Computed values

Within r2SCAN+U, MnPtTeO6 in P-31c, no. 163 is found to have an average Bader charge of Mn of 1.64 e, an average Bader charge of Pt of 1.65 e, an average Bader charge of Te of 3.34 e and an average Bader charge of O of -1.10 e.